Compound, Space group, System, Functional, Remark, Result
gaseous Hf(N(CH3)2)4, -, 10 Pa in 100 Pa of N2, unimolecular rate theory on r²SCAN-D4//PBE0-D3(BJ), the same calculation in ωB97M-V missed its lab check on main-group rates, log10(total rate constant/s⁻¹) for single-step unimolecular thermal decomposition at 100 °C -12.0; log10(total rate constant/s⁻¹) for single-step unimolecular thermal decomposition at 200 °C -6.8; log10(total rate constant/s⁻¹) for single-step unimolecular thermal decomposition at 300 °C -3.2; log10(total rate constant/s⁻¹) for single-step unimolecular thermal decomposition at 400 °C -0.4; T_dec (total one-step unimolecular decomposition rate = 0.01 s⁻¹) 340 °C
gas-phase dissociative ionization e⁻ + n-Si4H10 → SiH3SiHSiH2SiH3⁺ + H + 2 e⁻, -, parent molecule: tetrasilane, ωB97M-V//ωB97X-D3(BJ), not checked against measurements, 0 K thermochemical threshold energy 10.24 eV
"Ca adatom on free-standing graphene with a H-passivated six-atom pore (one ring missing), one H on each of the 6 rim atoms", -, adatom at its binding site, r²SCAN+rVV10, -, atoms-in-molecules (AIM) charge on Ca 1.07 e; atomic moment of calcium by Hirshfeld analysis 0.41 μB; total magnetisation 0 μB; d_min(Ca–C) 2.46 Å
gas-phase dissociation MoO2Cl2(py)⁺ (rearranged) → MoO2Cl(py)⁺ + Cl, -, py: pyridine, ωB97M-V//ωB97X-D3(BJ), not checked against measurements, dissociation energy at 0 K 1.02 eV
W5Si3, I4/mcm, -, PBEsol, not checked against measurements, Sharvin conductance per unit area through the (001) plane 0.444 ×10¹⁵ S/m²; Sharvin conductance per unit area through the (100) plane 0.515 ×10¹⁵ S/m²; Sharvin conductance per unit area through the (110) plane 0.492 ×10¹⁵ S/m²; Sharvin conductance per unit area through the (101) plane 0.474 ×10¹⁵ S/m²; Sharvin conductance per unit area through the (111) plane 0.482 ×10¹⁵ S/m²; direction-averaged specific Sharvin conductance 0.495 ×10¹⁵ S/m²
4H-SiC(000-1) that is otherwise covered with H, -, "reaction SiH2Cl2(g) → SiH2Cl* + Cl* (dissociative adsorption) at two neighbouring top atoms (bare C and bare C), 0.98 nm² slab cell", rev-vdW-DF2//r²SCAN+rVV10, r2SCAN+rVV10 missed its lab check on barriers; a barrierless path may exist; a spin crossing wasn't calculated; its electronic state is in doubt, E_a from the adsorbed state 0.11 eV; transition-state energy relative to the separated reactants -0.25 eV; backward reaction barrier 2.72 eV; effective energy barrier (largest climb from any state to any later state on the path) 0.11 eV
the Σ33 (118)[1-10] symmetric tilt grain boundary in bcc Mo, -, -, PBEsol, not checked against measurements, ideal work of separation 5.20 J m-2
β-phase Si3N4(0001) covered by 6.0 OH and 6.0 NH per nm², -, "reaction O-H* + Ru(EtCp)(NC4H4) → O-Ru(EtCp)* + pyrrole (Ru(EtCp)(NC4H4) = (ethylcyclopentadienyl)(pyrrolyl)ruthenium), cell footprint 1.50 nm², gas pressure set to 10 Pa", transition-state theory on HSE06-D3(BJ)//r²SCAN+rVV10, r2SCAN+rVV10 missed its lab check on sticking probabilities; the slab has a lower form, "Arrhenius E_a of the reaction from the adsorbed state at 250 °C 1.30 eV; log10 of the first-order rate constant for reaction of the adsorbed species, in s⁻¹, at 250 °C 0.6; log k_b (base 10, backward reaction, s⁻¹) at 250 °C 9.4; log10 of the reactive uptake coefficient at 250 °C -9.0"